Simulation summary

Q: What does HSE06 on r2SCAN geometries give for an H on metal at interstitial H (charge -1) in low-density a-InGaZnO4 model with ρ = 5.53 g·cm⁻³ (remark: such values missed their lab check, which had only other elements; a learned potential made the glass; some sites include a lasting rearrangement of the glass; most sites probably have a lower form)?
A: The size of the quadrupole coupling C_Q of ²H (mean over the 6 sites where it's bonded to 2 In) is 0.043 MHz, the size of the quadrupole coupling C_Q of ²H (mean over the 6 sites where it's bonded to 1 In and 1 Zn) is 0.056 MHz and the size of the quadrupole coupling C_Q of ²H (mean over the 5 sites where it's bonded to 2 Zn) is 0.059 MHz.